First-principles data

* pristine Si(001)(2×1), band of the torsion of BH2 bonded to Si (one mode per cell) at the reacting site after the step BH3(g) → BH2* + H* (at the two atoms of one dimer (bare Si and bare Si)), 2.4 nm² surface cell: r2SCAN+rVV10 (remark: the product may have lower forms) ω<sub>harm</sub> 479 cm⁻¹
* uncovered (111) face of iridium, surface Ir atom (bonded to 9 Ir, and to C and Co of the adsorbate; 0.2 Å above the adsorbate-free surface's top heavy atom) beside intact adsorbed CoCp2, coverage 0.98 × 10¹⁴ cm⁻²: RPBE ΔSCF on r2SCAN+rVV10 geometries (remark: its lab check passed, but had no case like this; partly dissociated, with a bond stretched by over 18%) E<sub>B</sub>(Ir 4f7/2) (E<sub>F</sub> = 0, calibrated to one experimental line) 60.53 eV, binding energy offset of the iridium 4f7/2 photoemission peak from the substrate's own peak -0.27 eV
* cubic TiN (titanium(III) nitride) in #225, biaxial tension, ε<sub>xx</sub> = ε<sub>yy</sub>, σ<sub>zz</sub> = 0, z ⊥ (110): r²SCAN (remark: run without spin, though a magnetic state lies lower at the highest stress; past the first instability in r2SCAN) lowest phonon frequency at 10% biaxial strain (small-supercell wavevectors, translational modes excluded, negative if imaginary) -2.27 THz, lowest phonon frequency at 12% biaxial strain (small-supercell wavevectors, translational modes excluded, negative if imaginary) -3.97 THz, lowest phonon frequency at 20% biaxial strain (small-supercell wavevectors, translational modes excluded, negative if imaginary) -8.09 THz
* a-SiO<sub>2</sub> with an OH site density of 4.1 sites/nm², reaction CHO2* + H2O → HCOOH + OH* at a full inhibitor layer of HCOOH (bound by HCOOH + OH* → CHO2* + H2O; 4.1 per nm²), 1.45 nm² periodic slab, gas held at 10 Pa: transition-state theory on HSE06-D3(BJ)//r2SCAN+rVV10 (remark: r2SCAN+rVV10 missed its lab check on layers' densities and losses; one patch of a glass that a learned potential made; the reference surface relaxed to a lower form; the slab has a lower form) Arrhenius activation energy for reaction from the adsorbed state (250 °C) 0.37 eV, log10 of the rate constant from the adsorbed state in s⁻¹ at 250 °C 6.8, base-10 logarithm of the reverse rate coefficient in s⁻¹ at 250 °C 5.5, Arrhenius-form activation energy for release of the gaseous product from the surface at 250 °C 0.37 eV, log10[k<sub>des</sub>(product) (s⁻¹)] at 250 °C 12.6, log10 of the reaction probability at 250 °C -4.0
* Ru(acac) adsorbed on Ru/Si-terminated CsCl-type RuSi(110), acac: acetylacetonate: rev-vdW-DF2 (remark: this method missed its lab check) reaction energy to form it from solid ruthenium and gaseous CH<sub>4</sub>, H<sub>2</sub>O and H<sub>2</sub> 5.67 eV
* gaseous InCp, name: (cyclopentadienyl)indium: ωB97X-D3(BJ) Hirshfeld charge q(In) 0.29 e, total Hirshfeld charge of the cyclopentadienyl group -0.28 e
* cubic W (wolfram) in #229, free-standing 0.67 nm thick (110) film, 3 atomic layers thick, top surface covered by an ordered oxygen overlayer at 7 atoms nm⁻², T = 300 K, current ∥ [001]: r²SCAN (remark: not checked against measurements) ballistic conductance per unit width G/W 7.78 G₀/nm, ballistic conductance normalised to cross-sectional area 0.896 ×10¹⁵ S/m², (G<sub>bal</sub>/A)/(G<sub>bal</sub>/A)_bulk 1.02, σ/σ<sub>bulk</sub> (same constant τ) 0.629, ballistic conductance ratio G/G<sub>clean</sub> (same crystallographic direction) 0.705
* monoclinic InGaZnO<sub>4</sub> (indium gallium zinc oxide) in #10, tungsten-for-indium substitution neighboring the gallium vacancy, Ga and Zn ordered in rows, charge +1, spin 1/2, on the In site with 6 O at a mean 2.19 Å, about C1 symmetry, nucleus: W with 7 O at 1.79 to 2.41 Å, part of the defect, 4.52 Å from the atom with the most spin: HSE (remark: transition-metal guests' couplings missed their lab check; not fully relaxed; the PAW potential made test molecules' isotropic parts too large; the isotropic part lacks core polarization; in a test radical the isotropic part was over 25% off the all-electron value) smallest-magnitude principal value of A(¹⁸³W) -0.01 MHz, ¹⁸³W hyperfine tensor principal value of intermediate magnitude -0.05 MHz, A(¹⁸³W) principal value (largest in magnitude) -0.13 MHz
* Mo3Si in Pm-3n, jump of one host Mo atom into a neighboring Mo vacancy, 2.99 Å jump with fractional vector 0.5, 0.25, -0.25: r²SCAN (remark: not checked against measurements) migration energy E<sub>m</sub> 3.27 eV
* amorphous multicomponent oxide with In, Ga and Zn cations in a mole ratio of 1:1:2, O atom (bonded to 2 Ga; to 1 In and 2 Ga without the defect; 3.54 Å from the defect) at an O vacancy (charge 0; the missing O was bonded to 2 In and 2 Zn; nearest metals Zn at 1.7 Å, In at 2.2 Å, In at 2.6 Å, Zn at 3.0 Å and Ga at 3.1 Å): r²SCAN (remark: such values missed their lab check; a learned potential made the glass) ¹⁷O quadrupolar coupling constant C_Q -4.36 MHz, η (EFG) 0.63
* Mg in I4/mmm: LAK (remark: not checked against measurements; the lattice has imaginary phonons at 295 K in one or more functionals) ρ₀λ product along a (constant mean free path approximation) 8.23 ×10⁻¹⁶ Ω m², ρλ along the c axis at constant λ 8.28 ×10⁻¹⁶ Ω m², direction-averaged ρ₀λ product (constant mean free path approximation) 8.25 ×10⁻¹⁶ Ω m²
* H interstitial near the amorphous HfO<sub>2</sub>/amorphous Al<sub>2</sub>O<sub>3</sub> interface, distance to interface 2 = 0.3 Å, in a-Al<sub>2</sub>O<sub>3</sub>, CN(O) = 1 at q = +1, CN(Hf) = 2 at q = -1, E<sub>F</sub> - E<sub>VBM</sub>(a-HfO<sub>2</sub>) = 0, μ referenced to H<sub>2</sub> molecules: r²SCAN (remark: one site in one model; not checked against measurements) ΔH<sub>f</sub> (q = 0) 2.31 eV